DFT results

We ran r2SCAN+rVV10 on neutral V_Ge (4-fold site) in Ge2SiC (R3m) (calculated in a cell of 28 atoms) (remark: doubtful: the average over energy may be far from the value at the Fermi level itself, and can even change the other way) and found that its density of states within about 0.4 eV of the Fermi level is 0.102 states/eV per atom.